Computed values

hexafluoroacetylacetone (enol) adsorbed on Si(111), with one Cl on each top Si atom, molecular adsorption, coverage 0.87 nm⁻²
functional: HSE06-D3//r²SCAN+rVV10
remark: not checked against measurements
E_slab+ads − E_slab − E_ads,free: -0.36 eV